Simulation summary

* Cd5S3Te2 (R3m): hybrid DFT (HSE06) calculated energy band gap 0.7 eV [measured: CdS0.6Te0.4 (alloy): optical gap = 1.54 eV (film, direct allowed transition, Tauc plot)]
* Mg2ScPd2 (P-3m1), (10-11) surface, 12.7 Å film: HISS electron work function 3.6 eV
* Ta2Ti3C5 (Immm), (001) surface, 7.7 Å film: DFT-PBEsol E_surf 3.6 J/m^2
* Nb2TaN3 (P-3m1), N-site P (site 4 of 4), 1 of 24 replaced: OFR2 (remark: doubtful: it includes the strain energy of another functional's geometry) ΔE_sub 4.0 eV
* Sn7Y3 (Cmmm), (100) surface plane, 8.7 Å slab: MVS mean density of states in a window of roughly ±0.2 eV centred on EF 0.296 states/eV per atom
* SrCoGe2O6 (C2/c), (001) surface, 5.3 Å film: DFT-PBEsol E_vac − E_CBM 4.5 eV
* TlAuSb (Pna21): PET-OMat-S (machine-learned potential) heat of formation -0.1 eV/atom
* GaTi4GeN2 (P-6m2), (11-20) surface plane, 4.5 Å slab: PET-OMAD-S (machine-learned potential) E_surf 2.2 J/m^2